HfSiC2 in P63mc; DFT (PBE); computed band gap: 1.01 eV